DFT results

Within r2SCAN+rVV10 shifted to the HSE06 gap, C22H28CoN2O10 [P-1] is found to have a n (λ = 589 nm, E at 52° to c) of 1.47, a refractive index at 589 nm for light polarized at 23° to b of 1.81 and a n (λ = 589 nm, E at 39° to c) of 1.94.
Within DFT-r2SCAN, CrNi2Pd [P4/mmm] is found to have a Re(ε) at 633 nm of -12 and an imaginary part of the dielectric function at 633 nm of 31.
tetragonal Cl4CuO2Rb2 [I4/mmm] was studied in r2SCAN+rVV10, where its volume equals 26 Å³ per atom.
triclinic C2H14CuF8N2O4V2 [P-1] was studied in r2SCAN+U+rVV10, where its electron effective mass at 7° from the a axis equals 9.0 m_0 and its m_e* at 8° from the ab-plane normal equals 34 m_0.
Within r2SCAN shifted to the HSE06 gap, orthorhombic Ba3Cl2O4Te [Amm2] is found to have an index of refraction along a at a wavelength of 589 nm of 1.90, an index of refraction along b at a wavelength of 589 nm of 1.89 and a refractive index along the c axis at 589 nm of 1.80.
Within DFT-r2SCAN, trigonal AgF6Mg [P-31c] is found to have a heat of formation of -2.0 eV atom⁻¹.
Within DFT-r2SCAN, cubic HfO6RhSr2 [Fm-3m] is found to have a V_zz(Sr) of 0.00 ×10²¹ V/m², a V_zz(Rh) of 0.00 ×10²¹ V/m², a V_zz(Hf) of 0.00 ×10²¹ V/m², a V_zz(O) of 6.69 ×10²¹ V/m², an EFG asymmetry parameter η at the O site of 0.00 and an absolute value of the nuclear quadrupole coupling constant of oxygen of 4.14 MHz.
rhombohedral RbSe2Y [R-3m] was studied in r2SCAN+rVV10, where its electron density-of-states effective mass equals 1.4 m_0, its CB effective density of states at room temperature equals 4e+19 cm⁻³, its E_CB2 − E_CB1 equals 2.25 eV, its m_h* equals 0.73 m_0, its DOS effective mass m*_DOS (holes) equals 1.5 m_0 and its hole effective density of states (Nv) at room temperature equals 4.5e+19 cm⁻³.
Within DFT-r2SCAN, cubic NiRuScSn [F-43m] is found to have a minimum Ni–Sn interatomic distance of 2.74 Å, a minimum Sc–Ni interatomic distance of 2.74 Å and a minimum Sc–Ru interatomic distance of 2.74 Å.
K3HgF7 [Cm] was studied in DFT-r2SCAN, where its ⟨q_Bader⟩(K) equals 0.90 e, its ⟨q_Bader⟩(Hg) equals 1.72 e and its ⟨q_Bader⟩(F) equals -0.63 e.
trigonal Be2F8NaRb3 [P-3m1] was studied in DFT-HSE06, where its computed E_gap equals 9.1 eV.
Within DFT-r2SCAN, hexagonal H3MnRb [P63/mmc] is found to have a rubidium 4p occupation number per atom of 6.0, a barycentre of the filled part of the Rb 4p band referenced to the valence band edge E_v of -11.66 eV, a manganese 3d occupation number per atom of 5.4, a barycentre of the filled part of the Mn 3d band referenced to the valence band edge E_v of -2.70 eV, a hydrogen 1s occupation number per atom of 1.5 and a barycentre of the filled part of the H 1s band referenced to the valence band edge E_v of -3.56 eV.
Within DFT-r2SCAN, monoclinic K2MgO6Pt2 [C2/m] is found to have an E_above_hull of 0.0 meV atom⁻¹, an atomization energy per atom of 4.38 eV atom⁻¹, a D_calc of 6.46 g/cm3 and a ΔH_f (incl. SOC) of -1.500 eV atom⁻¹.
Within DFT-r2SCAN, monoclinic Pd8Sb2Te [C2/m] is found to have an imaginary part of the interband dielectric function at 3 eV of 11 and an imaginary part of the interband dielectric function at 5 eV of 6.4.
monoclinic At5Ce4Ru [C2/m] was studied in r2SCAN+rVV10, where its total magnetic moment per atom equals 0.0 Bohr magnetons per atom.
tetragonal BiLaPd2Sn [P4/nmm] was studied in DFT-r2SCAN, where its ⟨q_Bader⟩(La) equals 1.58 e, its ⟨q_Bader⟩(Pd) equals -0.79 e, its ⟨q_Bader⟩(Sn) equals 0.17 e and its ⟨q_Bader⟩(Bi) equals -0.17 e.
Within DFT-r2SCAN, orthorhombic Al3Ca7N2 [Cmmm] is found to have a CIE L* of 67, a CIELAB a* (+ red, − green) of -3, a colour coordinate b* of -6 and a chroma (C*_ab) of 6.
Within DFT-r2SCAN, orthorhombic Cu2Lu [Imma] is found to have a mean Lu Bader volume of 15.1 Å³ and a mean Cu Bader volume of 17.3 Å³.
Within r2SCAN+rVV10 shifted to the HSE06 gap, triclinic C14H12F2N4S2 [P-1] is found to have a direct optical absorption onset E_onset at 1 μm⁻¹ of 3.84 eV, a computed offset of the absorption onset above the band gap of 0.03 eV, a direct optical absorption onset E_onset at 10 μm⁻¹ of 3.93 eV, an α at 589 nm (direct transitions only) of 0.00 per μm and an ideal solar conversion efficiency of a 0.5 micron thick PV cell without phonon-assisted absorption of 0.2 %.
tetragonal BiIn15Sn4 [P4/mmm] was studied in DFT-r2SCAN, where its imaginary part of the interband dielectric function at 3 eV equals 6.5 and its imaginary part of the interband dielectric function at 5 eV equals 1.3.
monoclinic AgO8PuSc2 [C2/m] was studied in DFT-r2SCAN, where its energy offset ΔE to the next same-spin valence band equals 0.06 eV.
tetragonal BNiRu2Zr [P4/mmm] was studied in DFT-r2SCAN, where its boron 2p occupation number per atom equals 2.6 and its occupied B 2p band center relative to the Fermi level equals -4.70 eV.
orthorhombic Bi5Ca3Pd6 [Immm] was studied in DFT-r2SCAN, where its computed energy gap including spin-orbit interaction equals 0.00 eV.
C15H14N4O [P-1] was studied in r2SCAN+rVV10, where its hole mass 2° off the c-axis equals 12 m_0.